DFT results

| formula | space group | functional | remark | result |
|---|---|---|---|---|
| FeCrV4 | P4/mmm | HSEsol | - | calculated VBM–CBM gap 0.0 eV |
| Sn2Zr4CN | P-3m1 | HSE | without LO-TO splitting | maximum zone-center phonon frequency (no LO-TO splitting) 586 cm⁻¹ |